DFT results

r2SCAN+rVV10 run on Cs3K2AuSb2 (R-3m) finished: average Bader volume of Cs = 39.7 Å3, average Bader volume of K = 24.4 Å3, average Bader volume of Au = 34.5 Å3, average Bader volume of Sb = 58.9 Å3
r²SCAN run on tetragonal Sr₂CuAu₄Ge₃ (P4̄m2) finished: average Bader charge of Sr = 1.45 e, average Bader charge of Cu = 0.12 e, average Bader charge of Au = -0.83 e, average Bader charge of Ge = 0.11 e